Calculated properties

[hybrid DFT (HSE06)] K6Na3GaSb4 (P63/mmc, no. 194), Mn on the Ga site (remark: further charges may be stable): acceptor ionization energy (0/−1) = 0.70 eV, transition level ε(0/−1) measured down from the CBM = 0.68 eV
[r2SCAN+rVV10 shifted to the HSE06 gap] Cs2Ce2HfS6 (C2/m, no. 12): zero-frequency electronic refractive index = 2.03, optical dielectric constant = 4.13, n(589 nm) = 2.09, birefringence Δn at long wavelengths = 0.116, birefringence Δn at 589 nm = 0.140, Abbe no. = 20
[r2SCAN+rVV10] CrO3 (P21/c, no. 14): Cr root mean square displacement (1D RMSD) at 0 K = 0.051 Å, O root mean square displacement (1D RMSD) at 0 K = 0.075 Å
[DFT (r2SCAN)] ScAu2Zn3 (P6/mmm, no. 191): absolute value of eQV_zz/h at the gold nucleus = 66.2 MHz, highest ν_NQR(Au) = 33.1 MHz